[r²SCAN+rVV10] (100) WPtCu surface (P4/nmm, no. 129), film 5.5 angstroms in thickness: vacuum work function = 4.76 eV
[GGA-PBEsol] Hf4ZrCo5 (P4/mmm): atomic volume = 15.2 Å³ per atom